{"compound": "surface reaction CH2C(CH2)CH2O* + O* ⟶ CH2C(CH2)CHO* + OH* on the Ru(0001) slab", "method": "harmonic transition-state theory on r2SCAN+rVV10//rev-vdW-DF2", "remark": "the same calculation in rev-vdW-DF2 missed its lab check on barriers", "log10 of the forward rate constant in s⁻¹ at 200 °C, per site at unit coverages": -3.9, "log10 of the forward rate constant in s⁻¹ at 300 °C, per site at unit coverages": -0.9, "log10 of the forward rate constant in s⁻¹ at 400 °C, per site at unit coverages": 1.2, "log10 of the reverse rate constant in s⁻¹ at 300 °C, per site at unit coverages": 2.5}